Simulation summary

Zr-Ga compound Zr3Ga5 in Cmcm, no. 63, (110)-oriented surface, film 11.0 angstroms in thickness / DFT-PBEsol / surface formation energy 1.82 J/m^2
CsLiCdO2 (cesium lithium cadmium oxide) in P-1, no. 2, (010)-oriented surface, film 11.2 angstroms in thickness / r2SCAN+D4 (remark: doubtful: it includes the strain energy of another functional's geometry) / surface formation energy 0.65 J/m^2
Y3Sb2Te in P-3m1, no. 164, (11-20)-oriented surface, film 8.6 angstroms in thickness / hybrid DFT (HSE06) / work function Φ 3.41 eV
NbV2Ir5 in Amm2 / DFT-PBEsol / bulk modulus 319 GPa
CaCu2Si (calcium copper silicide) in R-3m, no. 166, (10-10)-oriented surface, film 7.1 angstroms in thickness / DFT-PBEsol / surface formation energy 1.45 J/m^2
Hf3Co4Si4 (hafnium cobalt silicide) in Immm, no. 71 / OFR2 (remark: doubtful: it includes the strain energy of another functional's geometry) / enthalpy of formation -0.80 eV atom⁻¹
Au3NbTe4 (gold niobium telluride) in P-43m, no. 215, lead replacing gold (Pb_Au), 1 in every 12 substituted / optB86b-vdW / calculated max. energy gap near EF 0.594 eV / calculated occupied-unoccupied gap 0.000 eV
Fe13Ga9 in C2/m, neutral H interstitial, 44-atom cell / DFT (r2SCAN) / displacement d_max of the most displaced host atom 0.340 Å